the CeRu4Sn6(001) surface in I-42m (9.7 Å slab) was studied in HSE06, where its calculated electronic band gap equals 0.00 eV. Within HSE06, the neutral point defect Vac_Al (8-fold site) in Ru3CoAl4 in P4/mmm (32-site supercell) is found to have an electronic DOS in a window of about ±0.4 eV centered on the Fermi energy of 0.536 states/eV per atom. The (11-20) surface of In4P2AsSb in P3m1 (8.6 Å film) was studied in HISS, where its ionization potential (IP) equals 5.56 eV. Within r²SCAN, the neutral point defect Pu_i in PuO in R-3m (28-site supercell) is found to have a total spin magnetic moment of the cell of 8.296 μB and a maximum spin magnetic moment on a single atom of 4.689 μB.